With HSE06, we obtain for Ti6AlGa2N3 (space group C2/m) (C2/m order with 33% unlike pairs) (remark: doubtful: it includes the strain energy of another functional's geometry) an energy relative to the C2/m ordering with 67% unlike pairs of -0.757 meV per atom.

Calculations on PdAu2InBi (space group P3m1) with HSE06 yield a calculated bandgap of 0.0 eV.

Calculations on AgHg2InSe2S2 (space group P1) with PET-OMAD-S (machine-learned potential) yield a volume of 26 A^3/atom.

With mTASK, we obtain for Cd5S2SeTe2 (space group I4mm) a power reflection coefficient at 589 nm of 20.39 %, an index of refraction n for 589 nm light of 2.643, an imaginary part of the refractive index at 589 nm of 0.100, an index of refraction n for 193 nm light of 1.601 and an imaginary part of the refractive index at 193 nm of 1.600.

With LDA, we obtain for BaAlO3 (space group Pm-3m) (on the lattice of BaInO3) a DOS within ~0.2 eV of EF of 1.096 states/eV per atom, a G_Hill of 32.47 GPa, a Hill Young's modulus EH of 80.73 GPa, an elastic stiffness c11 of 76.13 GPa, an elastic stiffness c12 of 40.48 GPa and an elastic stiffness c44 of 48.49 GPa.

Calculations on TaReGe (space group P-62m) with PET-OMat-S (machine-learned potential) yield a volume of 16 A^3/atom.

Calculations on TiGa7 (space group Fm-3m) (+0.5% biaxial strain in the (001) plane) with HSE06 yield a calculated bandgap of 0.0 eV.

Calculations on In3Ga4BP8 (space group P3m1) with MS-PBEl (remark: doubtful: it includes the strain energy of another functional's geometry) yield a heat of formation of -0.2 eV atom⁻¹.

With LDA, we obtain for Ga3AlPBi3 (space group Pmm2) a DOS within ~0.2 eV of EF of 0.056 states/eV per atom.

With r²SCAN, we obtain for Hg4Zn3Te7 (space group R3m) (R3m order with 14% unlike pairs) a heat of formation of -0.3 eV atom⁻¹.

Calculations on C26H28N4O2 (space group P21/c) with GW (G₀W₀@PBE) yield a calculated bandgap of 3.3 eV.

With r²SCAN, we obtain for Ru5Au (space group P4/mmm) (on the lattice of Pt5Au) an elastic stiffness c33 of 197.3 GPa, an elastic stiffness c44 of 62.32 GPa, an isotropic Poisson ratio (VRH) of 0.264, a longitudinal sound speed in the polycrystalline material of 4.482 km/s, a transverse acoustic velocity vT in polycrystalline form of 2.538 km/s and an elastic-constant Debye temperature TD of 336.0 K.

With PET-OMAD-S (machine-learned potential), we obtain for Rb3K2HgSb2 (space group R-3m) (remark: without LO-TO splitting) a maximum zone-center phonon frequency (no LO-TO splitting) of 149 cm-1.

With HSE06, we obtain for MgIn2GeN4 (space group I-42m) a calculated bandgap of 2.0 eV.

Calculations on ilmenite-type CdSnO3 (+2.4% uniaxial strain along [1-100]) with OFR2 yield a calculated minimum direct band gap of 1.261 eV. Experimentally, unstrained CdSnO3 (ilmenite, R-3) has a band gap of 3.07 eV.

Calculations on LaAg3O4 (space group Pm-3n) with r2SCAN+D3(BJ) yield a volume of 14 A^3/atom.

Calculations on Ta5Ru (space group Cmmm) (+1.5% shear strain between [010] and [100]) with GAM yield a calculated bandgap of 0.0 eV.

With HSE06, we obtain for InGa4P4Sb (space group Cm) (on the lattice of InGa4As4Sb) a calculated bandgap of 0.8 eV.

Calculations on MgAg2SnSe4 (space group I-4) with r²SCAN yield a harmonic mean of the directional hole effective masses of 0.313 m0.

With AM05, we obtain for face-centered cubic Ni a magnetization M of 0.7 μ_B/atom. Measurements on it find a saturation moment per atom of 0.616 μB (extrapolated to 0 K).

With PET-OMat-S+D3(BJ) (machine-learned potential), we obtain for SnHfBr6 (space group C2/m) a G_Hill of 9.18 GPa, a Hill Young's modulus EH of 23.42 GPa and an isotropic Poisson ratio (VRH) of 0.276.

Calculations on ErAuCu4 (space group F-43m) with HSE06 (remark: doubtful) yield a volume of 15 A^3/atom.

With TM, we obtain for Y4Co2InGa3 (space group Cm) (+3% uniaxial strain along [010]) a DOS within ~0.2 eV of EF of 0.953 states/eV per atom.

With r²SCAN, we obtain for Ni2AuZn (space group I4/mmm) (-0.75% biaxial strain in the (001) plane) a volume of 13 A^3/atom.

With HSE06, we obtain for MgHg2S3 (space group Cc) (-2.4% uniaxial strain along [010]) a calculated minimum direct band gap of 1.626 eV, an E(ε) − E(0) of 2.450 meV per atom and a longitudinal stress in uniaxial tension (+) or compression (−) of -1.298 GPa.

Calculations on VNi7 (space group Fm-3m) (+2% biaxial strain in the (001) plane) with r²SCAN (remark: doubtful) yield a DOS within ~0.2 eV of EF of 0.939 states/eV per atom, a degree of spin polarisation around EF of -76.23 % and a maximum local spin moment of 0.996 μB.

Calculations on PbZrO3 (space group Amm2) (+4.5% shear strain between [100] and [010]) with r²SCAN yield a harmonic mean of the directional hole effective masses of 0.610 m0, an E(ε) − E(0) of 6.703 meV per atom and a stress in shear of 3.251 GPa.

With evGW0@r2SCAN, we obtain for Mg4Mo3WN8 (space group Imm2) (-2% biaxial strain in the (001) plane) a calculated minimum direct band gap of 2.093 eV.

With PET-MAD-S 1.6 (machine-learned potential), we obtain for In3BSb4 (space group P4/mmm) a volume of 26 A^3/atom.

Calculations on Ga2AsSb (space group Aem2) with r²SCAN yield a heat of formation of -0.3 eV atom⁻¹.

Calculations on Ti2Nb2Si3 (space group R-3m) with r²SCAN yield a volume of 17 A^3/atom.

With r²SCAN, we obtain for CrAl3 (space group I4/mmm) (+2% uniaxial strain along [001]) (remark: not the ground state) a DOS within ~0.2 eV of EF of 0.311 states/eV per atom, a degree of spin polarisation around EF of -14.04 % and a maximum local spin moment of 2.854 μB.